Simulation summary

Mn2CuGa (P4/mmm, No. 123) / DFT (r2SCAN) / cell volume per atom 13.8 Å3/atom
LaFeF6 (C2/m) / r2SCAN+U / cell volume per atom 13.7 Å3/atom